{"formula": "Sc2AlSi2", "sg": "P4/mbm", "case": "(210) surface", "xc": "DFT (r2SCAN)", "electron work function [eV]": 4.36}
{"formula": "Mn3B(130)", "sg": "Cmcm", "xc": "DFT (r2SCAN)", "electron work function [eV]": 4.64}